{"formula": "trigonal sodium strontium tantalum oxide NaSr2Ta3O9", "sg": "P-3m1, trigonal", "case": "V_O^{0} center (5-fold site), 30-atom cell, from the pure elements", "xc": "r2SCAN+D3(BJ)", "formation energy [eV]": 7.00}
{"formula": "Ca5RhPd4", "sg": "P4/mmm", "case": "(101) surface, 10.3 Å film", "xc": "PBEsol", "surface energy [J/m2]": 1.06}
{"formula": "triclinic RuAgCsBr3Cl3", "sg": "P1, triclinic", "xc": "HSE06", "remark": "doubtful: the cells may be in different spin or electronic states, so their differences needn't come from the stated change", "calculated band gap [eV]": 0.96}
{"formula": "trigonal VBaAsO6", "sg": "P312, trigonal", "case": "(11-20) facet, 7.5 Å film", "xc": "r2SCAN", "ionization potential [eV]": 7.28}
{"formula": "NbMo3S3Se5", "sg": "Cm", "case": "Te substituting for Se (site 3 of 5), 1 in 10", "xc": "r2SCAN+D3(BJ)+SOC", "remark": "doubtful: it includes the strain energy of another functional's geometry", "substitution energy [eV]": 0.75}
{"formula": "rhombohedral vanadium chloride VCl3", "sg": "R-3, rhombohedral", "case": "ultrathin sheet, 1 layer", "xc": "r2SCAN", "electron affinity [eV]": 5.98}
{"formula": "orthorhombic titanium niobium silicide TiNbSi4", "sg": "F222, orthorhombic", "case": "(110) facet, 6.2 Å film", "xc": "r2SCAN", "work function [eV]": 4.21}
{"formula": "orthorhombic cadmium sulfide CdS", "sg": "Pmmn, orthorhombic", "case": "Cl_S center (site 1 of 2), 1 in 12", "xc": "HSE06", "remark": "doubtful: it includes the strain energy of another functional's geometry", "substitution energy [eV]": 1.07}
{"formula": "triclinic W2Nb2Se5Te3", "sg": "P1, triclinic", "case": "Bi_Te center (site 3 of 3), 1 in 6", "xc": "r2SCAN+D3(BJ)", "lattice constant a [Å]": 3.406, "lattice constant b [Å]": 5.958, "lattice constant c [Å]": 13.98, "mean distance from the doped site to its 3 nearest neighbours [Å]": 3.007, "change in volume per atom [%]": -0.674}
{"formula": "orthorhombic Nb", "sg": "Cccm, orthorhombic", "case": "(001) facet, 21.6 Å film", "xc": "PBEsol", "density of states within about 0.2 eV of the Fermi level [states/eV per atom]": 1.117}
{"formula": "rhombohedral AgAl7 intermetallic", "sg": "R-3m, rhombohedral", "case": "(11-20) facet, 4.3 Å film", "xc": "HSE06", "work function [eV]": 4.22}
{"formula": "ScCu4Sn", "sg": "F-43m", "xc": "r2SCAN", "lattice constant a [Å]": 7.051}
{"formula": "tetragonal Mg2Rh2Al intermetallic", "sg": "P4/mbm, tetragonal", "case": "Rh_Al^{0} center, 40-atom cell, from the pure elements", "xc": "r2SCAN", "formation energy [eV]": 2.41}
{"formula": "tetragonal zirconium vanadium germanide ZrVGe", "sg": "I4/mmm, tetragonal", "case": "(001) facet, 21.6 Å film", "xc": "r2SCAN", "surface energy [J/m2]": 1.78}
{"formula": "orthorhombic In2TeS", "sg": "Pmn21, orthorhombic", "case": "In_Te^{0} center, 32-atom cell, from the pure elements", "xc": "HSE06", "remark": "doubtful: it includes the strain energy of another functional's geometry", "formation energy [eV]": 2.40}
{"formula": "tetragonal AuAg2In intermetallic", "sg": "I-4m2, tetragonal", "xc": "MS1", "density of states within about 0.2 eV of the Fermi level [states/eV per atom]": 0.279, "mean Fermi velocity [10⁵ m/s]": 13.22}